Simulation summary

Task: estimate the LDA on r2SCAN+rVV10 geometries result for a free-standing (001) film of 6 cation layers cut from tetragonal (P42/nmc) ZrO2 (indexed on a 3.6 × 3.6 × 5.2 Å cell, with 1 × (3 O replaced by 2 N) on each face per 26 Å² cell) (remark: not checked against measurements).
Answer: E_rel of the parent crystal (reference: bulk monoclinic P21/c) 54.7 meV per cation

Q: What does r2SCAN+rVV10 give for a free-standing (001) film of 6 cation layers cut from tetragonal (P42/nmc) HfO2 (indexed on a 3.6 × 3.6 × 5.2 Å cell, with 2 NH3 taken up on each face per 25 Å² cell) (remark: not checked against measurements)?
A: The E_rel of the parent crystal (reference: bulk monoclinic P21/c) is 127.8 meV per cation.

Task: estimate the r2SCAN on r2SCAN+rVV10 geometries result for a free-standing (001) film of 6 cation layers cut from tetragonal (P42/nmc) Hf0.5Zr0.5O2 (indexed on a 3.6 × 3.6 × 5.2 Å cell, Hf and Zr in alternate planes, with 2 × (O replaced by NH) on each face per 26 Å² cell) (remark: not checked against measurements).
Answer: E_rel of the parent crystal (reference: bulk monoclinic P21/c) 113.7 meV per cation